{"compound": "BN", "space_group": "F-43m", "system": "Cl on N's site, charge +2", "method": "r²SCAN", "Cl off-site displacement Δr [Å]": 0.00}